DFT results

Crystal, Space group, Case, Method, Remark, ¹³⁹La isotropic hyperfine coupling constant [MHz], Lanthanum-139 axial hyperfine parameter b (with A∥ = a + 2b) [MHz]
hexagonal lanthanum oxide, P-3m1, "complex formed by substitutional Y on the La site and substitutional Si on the La site, charge 0, spin 1/2, about Cs symmetry, nucleus: La with 7 O at 2.37 to 2.83 Å, 5.2 Å from the atom with the most spin", DD-PBE0 on HSE06 geometries, this charge is never the stable one; the isotropic part lacks core polarization, -7.95, 3.41